First-principles data

r2SCAN gives interstitial O near the interface of amorphous Al2O3 on amorphous InGaZn4O7 (0.1 Å into the amorphous Al2O3 from interface 1, bonded to 2 O at charge +2, bonded to 2 Al + 3 Zn at charge -2) (remark: one site in one model; the glass itself may hold the carrier; includes a wider rearrangement of the stack; the defect moves or rebonds away from this site; not converged with the cell's size; the same calculation in HSE06 missed its lab check) a (0/-2) charge transition level above the VBM of amorphous InGaZn4O7 of 0.36 eV. TASK predicts that Ga replacing Hf near the interface of an amorphous HfO2 layer on amorphous InGaZn4O7 (1.2 Å deep in the a-HfO2 layer measured from interface 2, bonded to 6 O) (remark: one site in one model; involves a charge at which the stack's own anions bond to each other; not converged with the cell's size; the same calculation in HSE06 missed its lab check) has a (+1/-1) charge transition level above the VBM of amorphous InGaZn4O7 of 0.40 eV.